First-principles data

- C2H8Mn2N2Se2 [Pbca]: r2SCAN+rVV10 magnetic moment per atom 0.0 μB/atom
- Heusler Zr₂TiAl: DFT-r2SCAN magnetic moment per atom 0.6 μB/atom
- hexagonal tungsten bronze iron trifluoride: r2SCAN+U magnetic moment per atom 0.0 μB/atom
- Pu₇AsCl₁₂ [R-3]: r2SCAN+U magnetic moment per atom 2.0 μB/atom
- Eu₃GeO₅ [Cmc2₁]: DFT-r2SCAN magnetic moment per atom 2.3 μB/atom
- PbMnO(BO₃) [Pnma]: r2SCAN+U magnetic moment per atom 0.6 μB/atom
- Ti-In compound Ti₂In₃ [P4/m]: DFT-r2SCAN magnetic moment per atom 0.0 μB/atom
- gadolinium bismuth chromium oxide GdBiCr₂O₈ [Imm2]: r2SCAN+U magnetic moment per atom 0.4 μB/atom